Co2NiTe6 (P-31m) | LDA | volume: 21.1 Å³ per atom
BeMg3S4 (I-42m) | r²SCAN | volume: 20.3 Å³ per atom
Bi2Cs2CuK3 (R3m) | PBEsol+D3(BJ) | volume: 35.9 Å³ per atom
Ta4Al5 (I4/mmm) | PBEsol | volume: 16.2 Å³ per atom
CdCo2F6 (P-31m) | HSE06 | volume: 13.0 Å³ per atom
Al2Li2SSe3 (C2) | r²SCAN | volume: 22.2 Å³ per atom
Al4PAs2Sb (I-4) | PET-OMat-S (machine-learned potential) | volume: 24.3 Å³ per atom
In2Se5 (Cc) | HSE06+D3 | volume: 28.7 Å³ per atom
RbSnBi (Cmc21) | PBEsol | volume: 39.9 Å³ per atom
At8Cd3Sn (Pm) | r²SCAN+rVV10 | volume: 39.7 Å³ per atom
AsSc4Se3 (I4/mmm) | PBEsol | volume: 19.7 Å³ per atom
As4Co3P4Rh (P1) | PBEsol | volume: 14.4 Å³ per atom